First-principles data

According to GFN1-xTB (tight binding), a 2D form of MoW₂SeS₅ (remark: doubtful: the cell and its end members may not have kept one structure) has an energy of mixing from Mo3SeS5 and W3SeS5 as such sheets of -1.812 meV/atom.